First-principles data

Compound & Symmetry & Case & Theory & Calculated band gap Eg [eV] & expt. \\
\hline
hexagonal WS2 & P63/mmc, no. 194 & - & PBE0@PBE & 1.99 & band gap = 1.4 eV (2H, bulk, indirect) \\
CdI2 & - & 2D slab & DFT-LDA & 2.30 & - \\